Calculated properties

MoCl5(ads) → MoCl4(ads) + Cl(ads) on Mo(321) at a CH3 precoverage of 7.2 nm⁻², slab cell with a surface area of 1.11 nm² / harmonic transition-state theory on optB88-vdW//rev-vdW-DF2 (remark: the same calculation in rev-vdW-DF2 missed its lab check on clean surfaces' barriers; the layer rearranges into a higher form than its reference, and a lower one may exist; the search may have missed a lower arrangement of the layer; may be too fast, as any rise to the separated fragments isn't counted) / log10 of the rate constant of the forward reaction in s⁻¹ at 200 °C 10.3 / log10 of the rate constant of the forward reaction in s⁻¹ at 300 °C 10.7 / log10 of the rate constant of the forward reaction in s⁻¹ at 400 °C 11.0 / log10 of the probability of reaction per impinging gas molecule at 300 °C, provided the layer does not block it 0.0
IrAl in Pm-3m, Br migration by the interstitial mechanism, under 1 bar of Br2, as if the solution stayed dilute and no compound formed / r²SCAN+rVV10 + harmonic transition-state theory on rescaled r²SCAN geometries and vibrations (remark: not checked against measurements; the real crystal is probably full of vacancies, unlike this ideal one; the small cell strains the interstitial, raising its energy; the small cell strains the saddle, raising its energy) / base-10 logarithm of the permeability in atoms per meter per second at 100 °C -146.3 / base-10 logarithm of the permeability in atoms per meter per second at 400 °C -73.4 / base-10 logarithm of the permeability in atoms per meter per second at 800 °C -39.5
monoclinic ZrO2 in P2_1/c, H–Nb defect pair (H_i–Nb_Zr), charge +1, C1 symmetry, local vibrational mode: the 2nd highest of 2, a bend or wag of H across its bond to O / r2SCAN / ¹⁶O → ¹⁸O isotope shift of the harmonic frequency for an O atom 0.98 Å from the defect H atom -2.4 cm⁻¹
perovskite cell of 8 BaTiO3 units with 4 of its barium atoms replaced by lead, single SQS, zero stress, space group P42mc / PBEsol (remark: not checked against measurements) / ω_min of the optical phonons at Γ (40-atom cell, nonanalytic term excluded) 51 cm⁻¹ / highest long-wavelength optical phonon frequency (40-atom cell, no longitudinal-transverse splitting) 788 cm⁻¹
a C vacancy near the interface of nitrided SiO2 on the polar faces of 4H-SiC, 1.3 Å into the 4H-SiC from interface 1, the Si face, (0001), of 4H-SiC against nitrided SiO2, at a site bonded to 4 Si / HSE06 (remark: one site in one model; the defect moves or rebonds away from this site; this method missed its lab check) / E(+1/0) − EV, with EV of amorphous SiO2 4.44 eV / trap depth below the conduction band of amorphous SiO2, +1/0 transition 3.03 eV
antiparallel GaSe-type AlSe/ZrS2 heterobilayer (AlSe on top) in AbC/BaaB stacking, stacking sequence read from the bottom up, capital letters denote anions, lattice-matched by strain / HSE06-D3(BJ) on r²SCAN+rVV10 geometries (remark: not checked against measurements) / electrostatic potential of the top vacuum region relative to the bottom one 4.7 mV
α-cristobalite SiO2(101) with 4.9 single silanols per nm², reaction Zr-O-H* + Zr(NMe2)4 → Zr-O-Zr(NMe2)3* + HNMe2 (next cycle's ligand exchange; following O-H* + ZrCl4 → O-ZrCl3* + HCl and then O-ZrCl3* + H2O → O-ZrCl2(OH)* + HCl and then O-ZrCl2(OH)* + H2O → O-ZrCl(OH)2* + HCl and then O-ZrCl(OH)2* + H2O → O-Zr(OH)3* + HCl; the grafted Zr is bonded to one O and one OH of the surface), 1.63 nm² cell / RPBE//r²SCAN+rVV10 (remark: r2SCAN+rVV10 missed its lab check on barriers) / E(TS) − E(adsorbed reactants) 0.05 eV / transition-state energy relative to the separated reactants 0.23 eV / back-reaction barrier from the surface-bound products 0.92 eV / overall Ea (max. rise from any state to a later state, incl. desorption) 0.24 eV
zinc-blende SiGe in F-43m, interstitial Co, an ordered alloy, charge +1, spin 1, about Td symmetry, nucleus: Co with 4 Si at 2.45 to 2.46 Å and 6 Ge at 2.80 to 2.81 Å, part of the defect and with the most spin / DD-PBE0 on HSE06 geometries (remark: not checked against measurements) / CQ(⁵⁹Co) 0.00 MHz
a-InGaZnO (In:Ga:Zn = 1:4:1), O atom (bonded to 1 In and 2 Ga; to 1 In, 2 Ga and 1 Zn without the defect; 3.44 Å from the defect) at interstitial H (charge +1; as a hydroxyl; nearest metals Ga at 2.2 Å, Zn at 2.4 Å, Ga at 2.7 Å, In at 2.8 Å and In at 2.9 Å) / HSE06 on r²SCAN geometries (remark: such values missed their lab check; a learned potential made the glass) / ¹⁷O QCC (C_Q) 5.52 MHz
aqueous cleavage of the Si-O bond of Si(OH)3-OB(OH)3⁻ (a cluster model of borosilicate glass) by two HF, microsolvated by 3 additional H2O, c(preassociated etchant) = 1 mol/L, associative path / PBE0-D3(BJ)/SMD//B3LYP-D4 (remark: this method missed its lab check) / Gibbs free energy change from the separated reactants to the product complex at 25 °C -24.1 kJ mol⁻¹
thermal ALD of MoSi2 on Si-terminated hexagonal MoSi2(10-11) from MoO2Br2, then SiH3N(CH3)2, doses: 10 Pa for 2 s then 100 Pa for 10 s, with 5 s purges / a mean-field microkinetic model on optB88-vdW//rev-vdW-DF2 (worse than guessing on published processes) (remark: this model missed its lab check; some by-products' volatility is assumed; saturation is unsure, as dense layers rebuild the surface; no growth of MoSi2, with solid SiO2 favoured; that may be false, as this functional puts deposition too far uphill) / net number of Mo atoms deposited per unit area per cycle at 100 °C 0.00 atoms/nm² / net number of Si atoms deposited per unit area per cycle at 100 °C 0.00 atoms/nm² / net number of Mo atoms deposited per unit area per cycle at 300 °C 0.00 atoms/nm² / net number of Si atoms deposited per unit area per cycle at 300 °C 0.00 atoms/nm² / net number of Mo atoms deposited per unit area per cycle at 400 °C 0.00 atoms/nm² / net number of Si atoms deposited per unit area per cycle at 400 °C 0.00 atoms/nm²
Y2O3(111) (bixbyite, hydroxylated, 3.1 bridging OH/nm²), band of the Y-O stretch of O bonded to Mo and Y (mixed with the Mo-Cl stretch of Cl bonded to Mo; one mode per cell) at the reacting site after the step O-H* + MoO2Cl2 → O-MoO2Cl* + HCl, 1.9 nm² per periodic cell / r²SCAN+rVV10 (remark: such values missed their lab check in r2SCAN+rVV10; the product may have lower forms) / harmonic vibrational frequency 345 cm⁻¹ / harmonic freq. (deuterated, H → D) 345 cm⁻¹
clean RuAl(110), ordered monolayer of the carboxylic acid C13H10O2 (R-COOH → RCOO* + ½ H2, R = biphenyl-4-yl), surface density 3.99 molecules per nm², 2 in each cell / rev-vdW-DF2 (remark: not checked against measurements; r2SCAN+rVV10's magnetism here may be an artefact) / monolayer formation energy per molecule from the uncoated substrate and the vapor (negative values favorable) -1.98 eV / ΔE_rxn per unit area (vs uncoated surface + gas, negative if exothermic) -7.9 eV/nm² / work function of the bare surface 4.94 eV
reaction Ni(tmeda)* → Ni* + tmeda* on Al-terminated Ni2Al3(10-11), tmeda: tetramethylethylenediamine / harmonic transition-state theory on optB88-vdW//rev-vdW-DF2 (remark: the same calculation in rev-vdW-DF2 missed its lab check on barriers; the surface itself rearranges) / log10 of the rate constant of the forward reaction in s⁻¹ at 200 °C -1.8 / log10 of the rate constant of the forward reaction in s⁻¹ at 300 °C 0.7 / log10 of the rate constant of the forward reaction in s⁻¹ at 400 °C 2.5 / log10 kb (s⁻¹ per site, unit coverages) at 300 °C 3.3
In-site-doped InP (F-43m) with 6.1×10²⁰ Ca atoms per cm³ (3.12% of that sublattice), ordered neutral dopants, r2SCAN+rVV10 lattice parameters of the pristine host, spin-orbit coupling neglected / TASK on r²SCAN geometries (remark: not checked against measurements) / valence band maximum minus Fermi energy for the pristine crystal with an equal number of holes in the rigid-band picture 0.183 eV / rigid-band density of states at the Fermi level of the undoped host at the same hole concentration 5.1e+21 per eV per cm³
otherwise H-covered 3C-SiC(001)-2×1, reaction H(g) + Cl* → HCl(g) (abstraction by a radical) at a surface Si atom, H* on an Si next to the site, 1.52 nm² cell / r²SCAN+rVV10 (remark: not checked against measurements) / ΔE_ads before reaction (negative if bound) -0.07 eV / net reaction energy including product desorption, from separated reactants to separated products -0.11 eV / product-complex energy relative to the separated reactants (products adsorbed, not yet desorbed) -0.22 eV / E_des of the gaseous product 0.11 eV
AlN, S–Li defect pair (SN–LiAl), charge +1, spin 1, about Cs symmetry, nucleus: Al with 4 N at 1.88 to 1.90 Å, 4.62 Å from the atom with the most spin, mean of 2 alike / PBEsol on HSE06 geometries / aluminum-27 nuclear quadrupole coupling eQV_zz/h -1.88 MHz / Voronoi atomic spin population ρ 0.003 electrons
a shorted capacitor of polar (Pca21) Hf0.5Zr0.5O2 (001) between Zr(0001) electrodes, 8 cation planes thick, ordered alloy, hcp Zr strained to fit the film, abrupt single-domain model, polarization counted from cubic fluorite, polarized from bottom to top, with one O moved from the film's outermost layer into the electrode at the bottom interface, one per 79 Å², neutral cell, planes counted from the interface that the polarization points away from / r²SCAN+rVV10 (remark: not checked against measurements; the electrode is strained by up to 6.6%; an electrode reconstructed) / out-of-plane polar displacement of cations relative to anions in cation layer 2 0.32 angstrom / out-of-plane polar displacement of cations relative to anions in cation layer 3 0.32 angstrom / out-of-plane polar displacement of cations relative to anions in cation layer 4 0.32 angstrom / out-of-plane polar displacement of cations relative to anions in cation layer 5 0.32 angstrom / out-of-plane polar displacement of cations relative to anions in cation layer 6 0.32 angstrom / out-of-plane polar displacement of cations relative to anions in cation layer 7 0.33 angstrom
a-InGaZnO (In:Ga:Zn = 2:1:3), H atom (neighbours Zn at 1.76 Å (which has 3 O), In at 1.84 Å (4 O); nearest O at 2.79 and 2.80 Å) at an O vacancy holding one H (charge +1; as H on metal; the missing O was bonded to 2 In and 2 Zn; nearest metals Zn at 1.8 Å, In at 2.0 Å, In at 2.5 Å, Zn at 2.7 Å and In at 3.5 Å) / HSE06 on r²SCAN geometries (remark: such values missed their lab check, which had only other elements; a learned potential made the glass) / C_Q (e²qQ/h) of ²H 0.077 MHz / asymmetry ηQ of the quadrupole coupling tensor 0.01
gas-phase dissociative ionization e⁻ + TeCl(NHtBu) → Te(NHtBu) + Cl⁺ + 2 e⁻ / B2GP-PLYP-D3(BJ)//ωB97X-D3(BJ) (remark: not checked against measurements) / thermodynamic threshold (T = 0 K) 15.59 eV
O-terminated TiN(111) (a full O layer at the next N sites) with H on 1/3 of the O atoms, band of the O-H stretch of hydrogen-bonded OH bonded to three Ti (the lower in wavenumber of 2 such; one mode per cell) at the reacting site after the step O-H* + MoO2Cl2 → O-MoO2Cl* + HCl, 0.9 nm² per periodic cell / r²SCAN+rVV10 (remark: not checked against measurements; an idealized termination; the product may have lower forms) / out-of-plane IR intensity per cell 8.2 km/mol
hexagonal BN, H–Si defect pair (H_i–Si_B), at the measured lattice, charge +1, spin 1/2, about Cs symmetry, nucleus: N with 3 B at 1.44 to 1.45 Å, 3.63 Å from the atom with the most spin, mean of 2 alike / PBEsol on HSE06 geometries (remark: this charge is never the stable one) / ¹⁴N isotropic hyperfine coupling constant 2.30 MHz / ¹⁴N dipolar HFCC A_dip (A∥ = A_iso + 2A_dip) 0.47 MHz / CQ(¹⁴N) 0.21 MHz / Voronoi atomic spin population ρ 0.011 electrons
AlOs in Pm-3m, Cu dopant on an Al site (CuAl) / r2SCAN (remark: not checked against measurements) / Cu impurity formation energy, referenced to bulk Cu and bulk Al 2.17 eV
2H-WS2 (P63/mmc) with Te on 1% of the S sites (3.7×10²⁰ cm⁻³), bulk layered crystal, periodic array of neutral dopants, at the undoped r2SCAN+rVV10 lattice, no spin-orbit coupling / r²SCAN on r²SCAN+rVV10 geometries (remark: not checked against measurements) / energy of the electron valley a fraction 0.25 from K toward H, referenced to the CBM, undoped host 0.169 eV / doping-induced change in the energy of the conduction valley at 0.25 of the way along K→H relative to the CBM 0.025 eV
bare (111)-oriented aluminum surface, W atom (in F5W; bonded to 5 F, and to Al of the surface) of the adsorbed product of the step WF6 → WF5* + F*, surface concentration Γ = 0.91 nm⁻² / PBEsol ΔSCF on r²SCAN+rVV10 geometries (remark: not checked against measurements; the product may have lower forms; less sure for a transition metal in a compound) / XPS chemical shift of W 4f7/2 vs. W bonded to 6 F in WF6(g) (adsorbate-free surface work function added) -8.37 eV
exchange reaction Al(C2H5)(CH3)Cl(g) + Zn(C2H5)2(g) → Al(C2H5)2Cl(g) + Zn(C2H5)(CH3)(g) / r²SCAN-D4//ωB97X-D3(BJ) (remark: not checked against measurements) / reaction enthalpy ΔHr (298 K) -1.8 kJ mol⁻¹
fully passivated Si(100)-2×1 with one OH on each dimer atom along one side of the row and one H on each along the other, band of the Si-O stretch of O bonded to Hf and Si (mixed with the antisymmetric Hf-O stretch of O bonded to Hf and Si; the lower in wavenumber of 2 such; one mode per cell) at the reacting site after the step O-H* + O-HfCl3* → (O)2HfCl2* + HCl (earlier: HfCl4 binds at O-H and loses Cl as HCl), 1.2 nm² per periodic cell / PBEsol (remark: not checked against measurements; the product may have lower forms; rough, from few k-points) / infrared intensity per cell, sum of the two in-plane polarizations 700 km/mol
cyclo[C(CH2CH3)(SiH2)CHCHCHCH]* → cyclo[C(CH2CH3)(SiH)CHCHCHCH]* + H* on Co/Si-terminated CoSi2(110) / RPBE//rev-vdW-DF2 (remark: not checked against measurements) / reaction energy at infinite separation of the adsorbed species 0.09 eV
hydroxylated monoclinic HfO2(001), with 7.6 bridging OH per nm², surface Hf atom (bonded to 6 O, and to F of the adsorbate; 1.0 Å below the adsorbate-free surface's top heavy atom) beside reacted ClF3 (split into ClF2 (on Hf and O) and F (on Hf)), coverage 0.95 per nm² / r²SCAN on r²SCAN+rVV10 geometries (remark: other products may be lower) / ground-state Bader charge of Hf 2.68 e / Bader charge on core-ionised Hf, counting the hole's positive charge 2.86 e
the reaction SiH3N(CH3)2* → N(CH3)2* + SiH3* on Co/Si-terminated CoSi(100) precovered with 3.4 N(CH3)2 per nm², 1.17 nm² cell / r²SCAN+rVV10//rev-vdW-DF2 (remark: the same calculation in rev-vdW-DF2 missed its lab check on clean surfaces' barriers; the barrier may be too high, as the path starts above the reactants' lowest state; the slab's lower magnetic state isn't used) / Ea,app (from the gas-phase reactant) -0.01 eV / change in transition-state energy from the clean surface, with both energies relative to the gas 1.22 eV
homogeneous gas-phase silylation step ReCl5 + SiHCl3 → Re(SiCl3)Cl4 + HCl / transition-state theory with Eckart tunneling on r²SCAN-D4//ωB97X-D3(BJ) (remark: not checked against measurements; strong spin-orbit coupling is left out) / decadic logarithm of the reaction rate constant in cm³ per molecule per second at 100 °C in the high-pressure limit -30.1 / decadic logarithm of the reaction rate constant in cm³ per molecule per second at 200 °C in the high-pressure limit -26.9 / decadic logarithm of the reaction rate constant in cm³ per molecule per second at 300 °C in the high-pressure limit -24.7 / decadic logarithm of the reaction rate constant in cm³ per molecule per second at 400 °C in the high-pressure limit -23.2
C in Fd-3m, Be on C's site next to interstitial H, charge 0, Cs symmetry, local vibrational mode: the 2nd highest of 3 / PBEsol at r²SCAN's lattice (remark: may depend on the cell's size and k-points) / harmonic frequency 2079 cm⁻¹